{"compound": "(110) surface of ZnF₂", "system": "ligand transfer F* + AlCl(CH3)2 → Cl* + AlF(CH3)2, which hands Cl to a top Zn atom (originally bonded to 5 F), 1.65 nm² cell", "method": "r2SCAN+rVV10", "remark": "the product has a lower form", "length of the newly formed Cl-Zn bond in the product [angstrom]": 2.33}
{"compound": "ZnO(101̄0) (wurtzite, P6_3mc, bare surface)", "system": "ligand transfer O* + SO2Cl2 → O-SO2Cl* + Cl*, which hands Cl to a top Zn atom (originally bonded to 3 O), 1.34 nm² cell", "method": "r2SCAN+rVV10", "length of the newly formed Cl-Zn bond in the product [angstrom]": 2.25, "length of the newly formed S-O bond in the product [angstrom]": 1.52}